{"compound": "4H-CSi", "space_group": "No. 186", "system": "substitutional Sc impurity at the Si site adjacent to Si on the C site (ScSi–SiC), 4H polytype, charge 0, spin 1/2, on the quasi-cubic site of C and the quasi-cubic site of Si, about C3v symmetry, nucleus: C with 3 Si at 1.82 to 1.86 Å and 1 Sc at 2.07 Å, 3.22 Å from the atom with the most spin, mean of 3 alike", "method": "r²SCAN on HSE06 geometries", "integrated spin magnetization in the atom's Voronoi volume [electrons]": 0.029}
{"compound": "monoclinic HfO2", "space_group": "No. 14", "system": "substitutional Al impurity at the Hf site adjacent to a substitutional Sc impurity at the Hf site (AlHf–ScHf), charge -1, spin 1/2, about C1 symmetry, nucleus: Hf with 7 O at 2.03 to 2.28 Å, 3.68 Å from the atom with the most spin", "method": "r²SCAN on HSE06 geometries", "remark": "this charge is never the stable one", "integrated spin magnetization in the atom's Voronoi volume [electrons]": 0.001}
{"compound": "HfO4Zr", "space_group": "No. 7", "system": "substitutional Ga impurity at the Hf site adjacent to a substitutional N impurity at the O site (GaHf–NO), polar orthorhombic phase, Hf and Zr in alternate (001) planes, charge -1, spin 1/2, on the O site with 2 Hf and 1 Zr at a mean 2.11 Å, about C1 symmetry, nucleus: Hf with 6 O at 2.03 to 2.29 Å and 1 N at 2.22 Å, 2.22 Å from the atom with the most spin", "method": "PBEsol on HSE06 geometries", "remark": "this charge is never the stable one", "integrated spin magnetization in the atom's Voronoi volume [electrons]": -0.006}
{"compound": "cubic InP", "space_group": "No. 216", "system": "substitutional N impurity at the P site adjacent to P on the In site (NP–PIn), charge +1, spin 1/2, about C3v symmetry, nucleus: In with 4 P at 2.55 to 2.56 Å, 4.43 Å from the atom with the most spin, mean of 3 alike", "method": "DD-PBE0 on HSE06 geometries", "remark": "this charge is never the stable one", "integrated spin magnetization in the atom's Voronoi volume [electrons]": -0.001}
{"compound": "alpha-quartz O2Si", "system": "substitutional S impurity at the O site adjacent to a F interstitial defect (S_O–F_i), charge 0, spin 1/2, about C1 symmetry, nucleus: F with 1 Si at 1.60 Å, part of the defect, 4.23 Å from the atom with the most spin", "method": "HSE", "integrated spin magnetization in the atom's Voronoi volume [electrons]": 0.001, "site-projected net spin of p character (PAW sphere) [electrons]": 0.001}
{"compound": "cassiterite (O2Sn)", "system": "substitutional Ga impurity at the Sn site adjacent to a substitutional Zn impurity at the Sn site (GaSn–ZnSn), charge -2, spin 1/2, about Cs symmetry, nucleus: Sn with 6 O at 2.01 to 2.09 Å, 4.74 Å from the atom with the most spin", "method": "HSE", "integrated spin magnetization in the atom's Voronoi volume [electrons]": -0.001}
{"compound": "Si-I", "system": "substitutional Au impurity adjacent to a substitutional Bi impurity (AuSi–BiSi), charge +1, spin 3/2, about C3v symmetry, nucleus: Si with 4 Si at 2.35 to 2.36 Å, 5.69 Å from the atom with the most spin, mean of 3 alike", "method": "PBEsol on HSE06 geometries", "remark": "the ground state is unsure; not a gapped ground state in this method", "integrated spin magnetization in the atom's Voronoi volume [electrons]": 0.037}
{"compound": "sapphire (Al2O3)", "system": "substitutional Y impurity at the Al site adjacent to a substitutional Zr impurity at the Al site (YAl–ZrAl), charge -1, spin 1, about C1 symmetry, nucleus: Zr with 6 O at 2.09 to 2.22 Å, part of the defect and with the most spin", "method": "r²SCAN on HSE06 geometries", "integrated spin magnetization in the atom's Voronoi volume [electrons]": 1.076}